DFT results

iPrOH adsorbed on bare Ni(111), coverage 1.20 per nm², intact; rev-vdW-DF2; shortest bond from adsorbate O to surface Ni: 2.10 Å